With r²SCAN, we obtain for VCu3 in I4/mmm an electronic DOS in a window of about ±0.4 eV centered on the Fermi energy of 0.620 states/eV per atom and a highest zone-center phonon frequency of the computed cell of 284.5 cm-1.
With WC, we obtain for Sc6Bi2PS3 in C2/m an electronic DOS in a window of about ±0.4 eV centered on the Fermi energy of 0.454 states/eV per atom.